Within HSE, amorphous In-W oxide (In:W = 5:1) (remark: a learned potential made the glass; not checked against measurements) is found to have an In share of the LUMO of 43 %, a W share of the LUMO of 2 % and an O share of the LUMO of 55 %.
An In atom (bonded to 4 O; 3.80 Å from the defect) at an O vacancy (charge +2; the missing O was bonded to 2 In, 1 Ga and 1 Zn; nearest metals Zn at 2.0 Å, In at 2.4 Å, Ga at 2.6 Å, In at 2.8 Å and Zn at 3.2 Å) in InGaZnO₄ (amorphous, quench rate = 3 K/ps) was studied in r²SCAN (remark: not checked against measurements; a learned potential made the glass; without the cell's charged background, about 0.2 eV higher per unit of positive charge; with the core hole its sign may differ), where its initial-state In 1s binding energy relative to the average for indium in the defect-free film equals 0.97 eV and its initial-state contribution to the In 1s binding energy shift, referenced to the same atom with no defect present equals 0.18 eV.
Within r2SCAN molecular dynamics, one impact of a neutral 6.8 eV Xe atom on Pt(111) without adsorbates (θi = 45° from the normal, impact parameters b1 = 0.89 Å and b2 = 1.11 Å (both top-layer Pt), Ts = 0 K, depth = 0 at the topmost host atom, negative above) (remark: one trajectory, not a mean) is found to have a slab KE at t = 1.3 fs of 0.00 eV, a slab KE at t = 24 fs of 0.00 eV, a slab KE at t = 44.4 fs of 0.00 eV, a slab KE at t = 64.8 fs of 0.00 eV, a slab KE at t = 85.6 fs of 0.01 eV and a slab KE at t = 107.9 fs of 0.18 eV.
Within transition-state theory on rev-vdW-DF2 on r2SCAN+rVV10 geometries, one CO2 molecule in borophosphosilicate glass with three B and two P to 14 Si (modelled as Si28B6P4O75) (remark: not checked against measurements; the glass is a bond-switching model; uncertain by an order of magnitude or more; a real film may be far more permeable) is found to have a log10 of the permeability coefficient in mol/(m·s·Pa) at infinite dilution and 200 °C, median over 5 simulation cells of -27.3, a log10 of the permeability coefficient in mol/(m·s·Pa) at infinite dilution and 400 °C, median over 5 simulation cells of -23.8 and a log10 of the permeability coefficient in mol/(m·s·Pa) at infinite dilution and 900 °C, median over 5 simulation cells of -20.2.
Within transition-state theory on optB88-vdW//r2SCAN+rVV10, the reaction Mo(CO)6 → Mo(CO)5* + CO* (with further changes of bonds) on bare C54-TiSi₂(001) slab (1.57 nm² periodic slab, gas held at 10 Pa) (remark: r2SCAN+rVV10 missed its lab check on sticking probabilities; includes a rearrangement of the surface; other bonds change too; the adsorbed molecule has a nearly broken bond; the product can fall back, so it assumes a further step that takes 1 s; the slab has a lower form) is found to have a log₁₀ of the net reaction rate per surface site (s⁻¹) at 150 °C, side reactions ignored of 2.9, a log₁₀ of the net reaction rate per surface site (s⁻¹) at 250 °C, side reactions ignored of 2.1, a log₁₀ of the net reaction rate per surface site (s⁻¹) at 350 °C, side reactions ignored of 1.6 and a log₁₀ of the net reaction rate per surface site (s⁻¹) at 450 °C, side reactions ignored of 1.2.
the gas-phase dissociation YH(vinyl)2⁺ (rearranged) → YH(vinyl) + C2H3⁺ was studied in ωB97M-V//ωB97X-D3(BJ) (remark: not checked against measurements), where its dissociation energy D_0 equals 6.51 eV.
An O atom (bonded to 4 Zn; 3.24 Å from the defect) at interstitial H (charge +1; as a hydroxyl; nearest metals Zn at 2.3 Å, Zn at 2.5 Å, In at 2.6 Å, Zn at 2.9 Å and In at 2.9 Å) in amorphous ternary oxide containing indium and zinc in a mole ratio of 1 to 1 was studied in HSE06 on r2SCAN geometries (remark: such values missed their lab check; a learned potential made the glass; the sign means little, as η is near 1), where its ¹⁷O NMR quadrupolar coupling parameter C_Q equals 2.02 MHz.
A boron interstitial (Bᵢ) in monoclinic hafnium oxide in P2₁/c (charge +2, spin 1/2, about C1 symmetry, nucleus: Hf with 7 O at 2.05 to 2.27 Å, 2.91 Å from the atom with the most spin) was studied in DD-PBE0 on HSE06 geometries (remark: this charge is never the stable one; the isotropic part lacks core polarization), where its isotropic component of the ¹⁷⁷Hf hyperfine tensor equals 21.6 MHz and its ¹⁷⁷Hf anisotropic hyperfine parameter b (A∥ = a + 2b) equals 5.85 MHz.
Within rev-vdW-DF2//r2SCAN+rVV10, 1,2,4-triazole adsorbed on amorphous SiO2 with 4.1 Si-CH3 per nm² (not dissociated, surface concentration 0.69E14 cm-2) (remark: not checked against measurements; one small patch, and a learned potential made the glass) is found to have an E_ads (negative for stable adsorption) of -0.62 eV.
Within HSE06 on r2SCAN geometries, an O atom (bonded to 4 In at 2.18 to 2.37 Å) in In₂O₃ in the amorphous phase (melt-quench model no. 4, without defects) (remark: such values missed their lab check; a learned potential made the glass) is found to have a ¹⁷O NMR quadrupolar coupling parameter C_Q of 3.56 MHz.
Within ωB97M-V/SMD//B3LYP-D4, the aqueous cleavage of the Ge-O bond of GeF3-OGe(OH)3 (a cluster model of GeO2) by H3PO4 (3 further explicit waters, etchant at 1 mol/L, associative path) (remark: this method missed its lab check) is found to have a G(TS4) − G(separated reactants) for Ge-O cleavage at 25 °C of -10.5 kJ/mol and a G(product complex) − G(separated reactants) at 25 °C of -53.4 kJ/mol.
antipolar orthorhombic (Pbca) ZrO2 with Pb on 9.38% of the cation sites and compensating vacancies on 4.69% of the O sites (stress-free, one quasi-random Zr29Pb3O61 cell) was studied in GGA-PBEsol (remark: not checked against measurements), where its energy relative to the polar orthorhombic Pca2_1 phase equals -6.7 meV per formula unit.
Within RPBE//rev-vdW-DF2, the reaction CH3C(CH)O* + O* → CH3C(C)O* + OH* on Rh(111) is found to have an activation energy relative to the separately adsorbed reactants of 1.65 eV.
Within r2SCAN+rVV10, w-AlN:Sc with Sc at 25% of cation sites, located in every other (0001) cation plane (stress-free conditions, Al₃₆Sc₁₂N₄₈ computational cell, concerted polarization reversal of the whole cell via the layered hexagonal geometry) (remark: not checked against measurements) is found to have a barrier height for polarization switching of 135.3 meV per formula unit and an E_reversed − E_initial (dopants fixed in place) of 0.0 meV per formula unit.
One HCl molecule in Si₂₂C₂₂O₃₃H₆₆ model of organosilicate glass (SiCOH) with a methyl-to-silicon ratio of 1 was studied in transition-state theory on r2SCAN+rVV10 (remark: not checked against measurements; the glass is a bond-switching model; may hold only below about 10^5 Pa; uncertain by an order of magnitude or more; a real film may be far more permeable; in some cells a lower path may be missing, or the top is approximate, as no saddle converged, or one of the path's saddles is unconfirmed, so the barrier may be too low), where its log10 of the permeability coefficient in mol/(m·s·Pa) at infinite dilution and 25 °C, median over 5 simulation cells equals -16.3.
the Si-O bond-breaking step in wet etching of Ga silicate by aqueous HF₂⁻ (cluster model Si(OH)₃-OGa(OH)₂(H₂O)) (with 3 extra explicit water molecules and 1 M etchant, via an associative route other than the lowest route identified) was studied in ωB97M-V/SMD//B3LYP-D4 (remark: this method missed its lab check; the metal has fewer neighbors than in many solids, so may react far more easily than its film; the metal may hold too few waters; forms with a further bridge, which can be much lower, were left out), where its activation free energy at 25 °C (largest rise from the reactants or any earlier minimum) equals 45.6 kJ/mol.